* InGaZnO4 in the amorphous phase, O atom (neighbours Ga at 1.91 Å (which has 5 O), Zn at 2.01 Å (4 O), In at 2.17 Å (5 O), In at 2.21 Å (5 O); 2.6 Å from the defect) at an O vacancy (charge +2; the missing O was bonded to 2 In, 1 Ga and 1 Zn; nearest metals In at 2.3 Å, Zn at 2.4 Å, In at 2.5 Å, Ga at 2.8 Å and Zn at 3.3 Å), broadening = 1 eV, energy calibrated to expt. ZnO peak: r2SCAN with a full core hole (remark: such values missed their lab check; a learned potential made the glass) X-ray absorption onset E_onset at the O K edge (0.25 Mb criterion) 532.39 eV, centroid energy of the O K-edge absorption spectrum between 528 and 548 eV 538.43 eV, X-ray absorption peak energy Ep (O K edge, 1st of 2 peaks) 535.3 eV, O K-edge XAS peak position (peak 2 of 2) 539.1 eV